First-principles data

Q: What does r2SCAN give for rhombohedral Na1 S3 Ta1 (R3m) (at 2 GPa)?
A: The V/N is 22.3 A^3/atom.